| crystal | space group | system | method | result |
|---|---|---|---|---|
| CsKS | P4/nmm | (100) surface, 10.1 Å film | DFT (LDA) | theoretical energy gap 1.69 eV |
| Ir3PtGa4 | P4/mmm | - | DFT (PBEsol) | DOS within ~0.4 eV of EF 0.261 states/eV per atom |
| ScZr2Zn3 (101) surface | P4/mmm | 12.4-Å-thick slab | r²SCAN+D3(BJ)+SOC | DOS within ~0.2 eV of EF 0.800 states/eV per atom |
| WRh (101) surface | P4/mmm | 11.2-Å-thick slab | DFT (PBEsol) | surface energy per unit area 2.93 J/m^2 |